## Ge₃Ru₄Ti (space group I4/mmm), Sc_Ti, 1 of 4 replaced
DFT (PBEsol) results
N(E) within ~0.4 eV of E_F: 0.208 states/eV per atom

## Al₂C₃Ta₂Ti₃ (space group R-3m), neutral Va_Ti (3-fold site), 40-atom simulation cell
HISS results
N(E) within ~0.4 eV of E_F: 0.305 states/eV per atom

## Si₂Ta (space group P3₁12), Re_Si, 1 of 18 replaced
HSE06 hybrid DFT results
N(E) within ~0.4 eV of E_F: 0.283 states/eV per atom

## Au₂Nb (space group P6/mmm), Sb_Nb, x_Sb = 11.1%
DFT (PBEsol) results
N(E) within ~0.4 eV of E_F: 0.457 states/eV per atom

## Ba₃Cr₂O₈ (space group R-3m)
HSE06 hybrid DFT results
N(E) within ~0.4 eV of E_F: 0.344 states/eV per atom
degree of spin polarisation around E_F: 100 %
max. atomic spin moment m_s: 0.876 μB

## Mg₃Rh₄Ti (space group P4/mmm), Cu_Rh, 1 of 16 replaced
HSE06 hybrid DFT results
N(E) within ~0.4 eV of E_F: 0.259 states/eV per atom

## orthorhombic PtSi, Cu_Pt, x_Cu = 25%
r2SCAN meta-GGA results
N(E) within ~0.4 eV of E_F: 0.270 states/eV per atom

## HfMg₃Ni₃Zr₂ (space group Amm2)
DFT (PBEsol) results
N(E) within ~0.4 eV of E_F: 0.855 states/eV per atom
energy relative to the composition-weighted average of MgZrNi and MgHfNi in their P-62m forms: 0.026 meV per atom

## CHf₂Si (space group P6₃/mmc), Ge_Si, 1 of 8 replaced
DFT (PBEsol) results
N(E) within ~0.4 eV of E_F: 0.339 states/eV per atom

## CaNi₃O₄ (space group Pm-3n), neutral Va_Ni, 32-atom simulation cell
DFT-LDA results
N(E) within ~0.4 eV of E_F: 0.621 states/eV per atom
net magnetic moment of the simulation cell (spin only): 0.000 μB
max. atomic spin moment m_s: 0.000 μB

## Zr8C4N (space group R-3m)
r2SCAN meta-GGA results
remark: doubtful: the average over energy may be far from the value at the Fermi level itself, and can even change the other way
N(E) within ~0.4 eV of E_F: 0.362 states/eV per atom

## Ge₃Sr₂Zn₅ (space group Cmm2), Al_Zn (next to 1 Ge and 4 Zn), 1 of 15 replaced
DFT (PBEsol) results
N(E) within ~0.4 eV of E_F: 0.243 states/eV per atom

## Ba3MnN3 (space group P63/m), Ca substituting for Ba, 1 in 12
r2SCAN meta-GGA results
remark: doubtful: the cells may be in different spin or electronic states, so their differences needn't come from the stated change
N(E) within ~0.4 eV of E_F: 0.326 states/eV per atom
degree of spin polarisation around E_F: 61.62 %
net magnetic moment of the simulation cell (spin only): 5.937 μB
max. atomic spin moment m_s: 1.269 μB

## MnSi₄Sn₂V₂ (space group C2)
r2SCAN meta-GGA results
N(E) within ~0.4 eV of E_F: 0.351 states/eV per atom
degree of spin polarisation around E_F: -20.73 %
max. atomic spin moment m_s: 2.483 μB

## TaNb2Rh3 (space group P4/mmm), V substituting for Ta, 1 in 4
r2SCAN meta-GGA results
N(E) within ~0.4 eV of E_F: 0.806 states/eV per atom

## CuSb₂U (space group P4/nmm), Pd_Cu, 1 of 8 replaced
DFT (PBEsol) results
N(E) within ~0.4 eV of E_F: 1.688 states/eV per atom
degree of spin polarisation around E_F: 79.20 %
net magnetic moment of the simulation cell (spin only): 18.2 μB
max. atomic spin moment m_s: 2.075 μB

## Ag₄Al₃ (space group Immm), neutral Nᵢ, 35-atom simulation cell
DFT (PBEsol) results
N(E) within ~0.4 eV of E_F: 0.276 states/eV per atom

## Mg7InSn2 (space group I4/mmm), neutral Mg-on-Sn antisite, 30-atom cell
rev-vdW-DF2 results
N(E) within ~0.4 eV of E_F: 0.322 states/eV per atom

## InPd₃ (space group Pm-3m)
WC results
N(E) within ~0.4 eV of E_F: 0.785 states/eV per atom

## GaMg₁₄Sn (space group Amm2), neutral Va_Mg (site 6 of 7), 32-atom simulation cell
DFT (PBEsol) results
N(E) within ~0.4 eV of E_F: 0.393 states/eV per atom

## Mg₂Pt₃Sc₂ (space group R-3m), neutral Pt_Sc, 49-atom simulation cell
r2SCAN+SOC results
N(E) within ~0.4 eV of E_F: 0.425 states/eV per atom

## In₃Pt₄Sc (space group C2/m)
HSEsol results
remark: doubtful: the cells may differ in a second way, such as a distortion that only some of them made, so their differences needn't come from the stated change
N(E) within ~0.4 eV of E_F: 0.289 states/eV per atom

## CGaTi₂ MAX phase (space group P6₃/mmc), Sn_Ga, 1 of 8 replaced
r2SCAN+D3(BJ) results
N(E) within ~0.4 eV of E_F: 0.334 states/eV per atom

## GeMn₆N₂Zn (space group P4/mmm), Mg_Zn, 1 of 4 replaced
r2SCAN meta-GGA results
remark: doubtful
N(E) within ~0.4 eV of E_F: 0.504 states/eV per atom
degree of spin polarisation around E_F: -48.21 %
net magnetic moment of the simulation cell (spin only): 56.54 μB
max. atomic spin moment m_s: 3.362 μB

## Ge₄Ni₄TiZr₂ (space group Immm)
vdW-DF3-opt1 results
N(E) within ~0.4 eV of E_F: 0.498 states/eV per atom

## Mg5GaSn (space group P4/mmm), neutral Mg vacancy (14-fold site), 28-atom cell
DFT-LDA results
N(E) within ~0.4 eV of E_F: 0.297 states/eV per atom

## Mo₂Ta₃W₃ (space group Amm2), neutral Va_Ta (next to 2 Mo, 2 Ta and 4 W), 32-atom simulation cell
r2SCAN meta-GGA results
N(E) within ~0.4 eV of E_F: 0.622 states/eV per atom

## Pt5ZnAs (space group P4/mmm), neutral Pt interstitial, 28-atom cell
r2SCAN+D3(BJ)+SOC results
N(E) within ~0.4 eV of E_F: 0.501 states/eV per atom

## Mo₈Ta₃W (space group P1), molybdenum-site vanadium (site 1 of 8), 1 of 16 replaced
HSE06 hybrid DFT results
N(E) within ~0.4 eV of E_F: 0.380 states/eV per atom

## TaNi2Al5 (space group I4/mmm), Zr substituting for Ta, 1 in 5
r2SCAN meta-GGA results
N(E) within ~0.4 eV of E_F: 0.276 states/eV per atom

## IrNiSe₄ (space group C2/m), Cl_Se (next to 2 Ir and 1 Ni), 1 of 24 replaced
rev-vdW-DF2 results
N(E) within ~0.4 eV of E_F: 0.453 states/eV per atom

## AgAl₂Ti (space group I-4m2), neutral Al_Ag, 36-atom simulation cell
HSEsol results
N(E) within ~0.4 eV of E_F: 0.595 states/eV per atom